First-principles data

We ran HSE06 on Rb2InNpBr6 [P21/c, No. 14] and found that its computed minimum direct band gap is 3.42 eV. We ran HSE06 on Li4FeHfO6 [C2, No. 5] and found that its computed minimum direct band gap is 1.86 eV and its bandgap calculated with spin–orbit coupling (SOC) is 1.56 eV. When Cs2AgVSe4 [Fddd, No. 70] is calculated with HSE06, the computed minimum direct band gap is 2.23 eV and the bandgap calculated with spin–orbit coupling (SOC) is 2.00 eV. When LiCo(CO3)2·4H2O [Cc, No. 9] is calculated with r²SCAN+U+rVV10, the computed minimum direct band gap is 3.46 eV. We ran HSE06 on NaCu2CoF6 [P1, No. 1] and found that its computed minimum direct band gap is 0.29 eV. When CsAgInBr6 [C2, No. 5] is calculated with r²SCAN+rVV10, the computed minimum direct band gap is 0.54 eV. We ran GW (G0W0@r²SCAN) on pseudobrookite Ga2TiO5 and found that its computed minimum direct band gap is 5.32 eV, its quasiparticle residue at the top of the valence band is 0.76, its quasiparticle weight at the conduction band minimum is 0.75, its bandgap calculated with spin–orbit coupling (SOC) is 5.21 eV and its computed direct gap E_g,dir with spin-orbit coupling included is 5.32 eV. We ran HSE06 on Cs2LiPaSe4 [P2/m, No. 10] and found that its computed minimum direct band gap is 2.24 eV, its bandgap calculated with spin–orbit coupling (SOC) is 2.05 eV and its computed direct gap E_g,dir with spin-orbit coupling included is 2.05 eV. When Ni(NO3)2 [Pa-3, No. 205] is calculated with r²SCAN+U, the computed minimum direct band gap is 3.86 eV. We ran HSE06 on AlAsS4 [I222, No. 23] and found that its computed minimum direct band gap is 2.99 eV and its bandgap calculated with spin–orbit coupling (SOC) is 2.86 eV. We ran HSE06 on CsTlHgCl6 [P312, No. 149] and found that its computed minimum direct band gap is 3.39 eV, its bandgap calculated with spin–orbit coupling (SOC) is 3.34 eV and its computed direct gap E_g,dir with spin-orbit coupling included is 3.37 eV. We ran HSE06 on PdP2O7 [P21/c, No. 14] and found that its computed minimum direct band gap is 2.62 eV and its bandgap calculated with spin–orbit coupling (SOC) is 2.63 eV. When Cu3CdTi4O12 [Im-3, No. 204] is calculated with HSE06, the computed minimum direct band gap is 3.35 eV. When SrNi3Ti4O12 [Im-3] is calculated with r²SCAN+U, the computed minimum direct band gap is 2.17 eV. We ran HSE06 on SbOF3 [P212121, No. 19] and found that its computed minimum direct band gap is 4.19 eV, its bandgap calculated with spin–orbit coupling (SOC) is 4.17 eV and its computed direct gap E_g,dir with spin-orbit coupling included is 4.20 eV. We ran HSE06 on FeV(PO4)2 [P1, No. 1] and found that its computed minimum direct band gap is 1.75 eV. We ran HSE06 on KMnVTe3 [P21/m] and found that its computed minimum direct band gap is 0.29 eV and its bandgap calculated with spin–orbit coupling (SOC) is 0.28 eV. When Rb4VS4 [P42/nmc, No. 137] is calculated with HSE06, the computed minimum direct band gap is 2.06 eV. When CsErSnI6 [P312] is calculated with HSE06 (remark: 4f levels left out), the computed minimum direct band gap is 3.51 eV, the bandgap calculated with spin–orbit coupling (SOC) is 3.24 eV and the computed direct gap E_g,dir with spin-orbit coupling included is 3.24 eV. When PmY2In3Te6 [C2/m, No. 12] is calculated with HSE06 (remark: 4f levels left out), the computed minimum direct band gap is 1.02 eV. We ran HSE06 on KEuZnS3 [Cmcm, No. 63] and found that its computed minimum direct band gap is 1.31 eV. We ran r2SCAN on LaGeS3 [P21/c] and found that its computed minimum direct band gap is 2.43 eV. We ran HSE06 on K2BaThSe4 [P2/m, No. 10] and found that its computed minimum direct band gap is 2.72 eV, its bandgap calculated with spin–orbit coupling (SOC) is 2.63 eV and its computed direct gap E_g,dir with spin-orbit coupling included is 2.63 eV. We ran HSE06 on Sr4PbPt4O11 [P-1, No. 2] and found that its computed minimum direct band gap is 1.81 eV, its bandgap calculated with spin–orbit coupling (SOC) is 1.69 eV and its computed direct gap E_g,dir with spin-orbit coupling included is 1.69 eV.